Simulation summary

According to ωB97X-D3(BJ), the reaction MoCl4(g) + SiH3N(CH3)2(g) → Mo(N(CH3)2)Cl3(g) + SiH3Cl(g) (ligand exchange) has a length of the newly formed Mo–N bond in the first product of 1.86 Å, a Mo–N Mayer bond order in the first product (new bond) of 1.20, a Hirshfeld charge q(Mo) in the first product of 0.61 e, a Si-Cl distance (new bond, second product) of 2.05 Å, a Si-Cl Mayer BO (bond formed, product 2) of 1.13 and a charge on the silicon centre in the second product by Hirshfeld partitioning of 0.34 e. According to PBE0-D3(BJ), gaseous Mo(Me-amd)3 (Me-amd: N,N'-dimethylacetamidinato) has a Mo-N bond distance, center to ligand of 2.158 Å, a partial charge on the central Mo from IAO population analysis of 1.21 e and a Bader charge of the central Mo atom of 1.86 e. At the ωB97X-D3(BJ) level, the product complex of the gas-phase silylation Mo((CH3)3CN)2(N(CH3)2)2 + SiH4 → Mo((CH3)3CN)2(N(CH3)2)(SiH3) + HN(CH3)2 (singlet) shows a Mo-N bond length (bond that breaks during the reaction) of 2.39 Å, a Mayer bond index of the Mo-N bond that the reaction cleaves of 0.34, a H-Si bond length (bond that breaks during the reaction) of 2.78 Å, a Mayer bond index of the H-Si bond that the reaction cleaves of 0.00, a Mo-Si bond distance (bond that forms during the reaction) of 2.54 Å and a Mayer bond order of the new Mo–Si bond made by the reaction of 0.90.